Within WC, the (110) facet of Pb₂SeTe (P2/m) (11.5 Å thick layer) (remark: doubtful: it includes the strain energy of another functional's geometry) is found to have a surface energy of 0.51 J/m2.

A Hg-on-Al substitution (Hg_Al) (6-fold site) in Al₇Mg₂Ca₃ (C2/m) (1/21 substitution) was studied in DFT (LDA), where its density of states within about 0.4 eV of the Fermi level equals 0.418 states/eV per atom.

A neutral vacancy on the Cd sublattice (V_Cd) in hexagonal CdLiBO₃ (periodic cell with 36 atoms) was studied in rev-vdW-DF2 (remark: doubtful: the moment doesn't fit the electron count, so bands are partly filled on this k-mesh), where its net spin moment of the cell equals 1.735 μB and its largest spin moment on one atom equals 0.390 μB.

Within DFT-HSE06, a Sc-on-Ta substitution (Sc_Ta) in ferroelectric TaLiO₃ (1/14 substitution) is found to have a calculated widest gap near the Fermi level of 3.404 eV, a calculated gap between filled and empty levels of 1.270 eV, a net spin moment of the cell of 2 μB and a largest spin moment on one atom of 0.583 μB. Experimentally, undoped TaLiO3 (R3c) has a band gap of 4.7 eV.

Within DFT-r2SCAN, a Ge-on-As substitution (Ge_As) (site 2 of 3) in AlGa₄P₂As₃ (Imm2) (1/15 substitution) is found to have a lattice constant a of 3.952 Å, a lattice constant b of 3.941 Å, a lattice constant c of 27.98 Å, a mean distance from the doped site to its 4 nearest neighbours of 2.409 Å and a change in volume per atom of 0.131 %.

An Al-on-Ga substitution (Al_Ga) (site 1 of 2) in monoclinic Ga₂S₃ (1/16 substitution) was studied in HISS, where its calculated widest gap near the Fermi level equals 3.534 eV and its calculated gap between filled and empty levels equals 3.534 eV. Experimentally, undoped Ga2S3 (Cc) has a band gap of 3.2 eV.

Within DFT-r2SCAN, PtTi₁₀Sb₅ (I422) is found to have a lattice constant a of 10.48 Å and a lattice constant c of 5.289 Å.

Within optB88-vdW, the (100) facet of PtIrYSi₂ (P4/nmm) (8.2 Å thick layer) is found to have a density of states within about 0.2 eV of the Fermi level of 0.531 states/eV per atom.

A Hg-on-Al substitution (Hg_Al) (next to 1 Cl) in Al₂Te₂ClI (Cm) (1/12 substitution) was studied in rVV10 (remark: doubtful: this method may have relaxed the cell to another structure than the given one), where its net spin moment of the cell equals 0.124 μB and its largest spin moment on one atom equals 0.022 μB.

A Co-on-Al substitution (Co_Al) in CsCl-type AlIr (1/16 substitution) was studied in DFT-r2SCAN, where its density of states within about 0.4 eV of the Fermi level equals 0.200 states/eV per atom, its spin polarisation near the Fermi level equals -0.71 %, its net spin moment of the cell equals 2.957 μB and its largest spin moment on one atom equals 2.126 μB.

Cs₆TeSO₈F₂ (F4̄3m) was studied in DFT-r2SCAN (remark: doubtful), where its hole mass (harmonic mean over directions) equals 4.116 m_e.

Ca3Zn2Ge4 (C2/m) was studied in SG4 (remark: doubtful: it includes the strain energy of another functional's geometry), where its formation energy equals -0.52 eV/atom.

Within DFT-HSE06, Zn₃CdTe₄ (Pmm2) is found to have a lattice constant a of 4.406 Å, a lattice constant b of 8.841 Å, a lattice constant c of 6.257 Å, a density of 5.579 g/cm³, a mean distance to the nearest neighbour of 2.683 Å and a mean distance from Zn to its 4 nearest neighbours of 2.670 Å.

Within DFT-r2SCAN, a neutral vacancy on the Ba sublattice (V_Ba) in AuBa₂ (I4/mcm) (periodic cell with 24 atoms) is found to have a density of states within about 0.4 eV of the Fermi level of 0.892 states/eV per atom.

A neutral vacancy on the C sublattice (V_C) (site 2 of 6) in Si₂C₃ (Cm) (periodic cell with 50 atoms) was studied in rVV10, where its calculated widest gap near the Fermi level equals 0.255 eV and its calculated gap between filled and empty levels equals 0.049 eV.

Within DFT-HSE06, GaCu₃Ta₂ (P2/m) is found to have a calculated band gap of 0.00 eV.

An As-on-S substitution (As_S) in NpOS (P4/nmm) (1/8 substitution) was studied in DFT-PBEsol, where its substitution energy equals 2.10 eV.

Within WC, Mn2CuCoSe4 (P-42m) (remark: doubtful: it includes the strain energy of another functional's geometry) is found to have an energy of mixing from Cu3CoSe4 and Mn3CoSe4 in the P-43m structure of -73.20 meV/atom.

A neutral Sr vacancy (site 2 of 2) in Sr3Ta2TiO9 (P-3m1) (30-atom cell, from the pure elements) was studied in DFT-HSE06 (remark: doubtful: it includes the strain energy of another functional's geometry), where its formation energy equals 1.65 eV.

A neutral S vacancy (site 3 of 4) in NbSnPt2S8 (C2/m) (24-atom cell, from the pure elements) was studied in TM (remark: doubtful: it includes the strain energy of another functional's geometry), where its formation energy equals 2.33 eV.

Within MACE-MPA-0 (machine-learned potential), NiCoFe₃Mn (P4mm) is found to have a lowest optical phonon at the zone centre (negative if imaginary) of 94.36 cm⁻¹.

A neutral C interstitial defect (Cᵢ) in Co₃Y₂Ge (R3̄m) (periodic cell with 24 atoms) was studied in DFT-PBEsol (remark: doubtful: the cells may be in different spin or electronic states, so their differences needn't come from the stated change), where its density of states within about 0.4 eV of the Fermi level equals 0.922 states/eV per atom.

Within PBEsol+U, CuAcTeO₆ (P312) is found to have a largest spin moment on one atom of 0.922 μB.

The (110) surface of Fr2KYBr6 (Fm-3m) (12.4 Å film) was studied in DFT-r2SCAN, where its ionization potential equals 6.53 eV.